Computed values

compound & space group & theory & K$_{0}$ [GPa] \\
\hline
Ti$_{2}$Co$_{2}$Cu & P4/mbm & PBEsol & 177 \\